Simulation summary

Compound	System	Theory	Remark	Principal ⁸⁹Y hyperfine value (smallest in size) [MHz]	Principal ⁸⁹Y hyperfine value (middle in size) [MHz]	Principal ⁸⁹Y hyperfine value (largest in size) [MHz]
beta-silicon nitride	substitutional Y impurity at the Si site (YSi), charge 0, spin 1/2, about Cs symmetry, nucleus: Y with 5 N at 2.08 to 2.84 Å, part of the defect, 2.17 Å from the atom with the most spin	HSE06 hybrid DFT	the isotropic part lacks core polarization	3.66	9.53	9.66